B2 NiMn (Pm-3m) (-1.6% uniaxial strain parallel to [110]) was studied in HSE06 hybrid DFT, where its D(E) averaged from about 0.2 eV below to about 0.2 eV above E<sub>F</sub> equals 0.132 states/eV per atom, its electron spin polarization in an energy window around E<sub>F</sub> equals 100 %, its highest spin magnetic moment among all atomic sites equals 4.064 μ_B, its elastic strain energy equals 1.652 meV per atom and its uniaxial stress (tension positive) equals -3.163 GPa.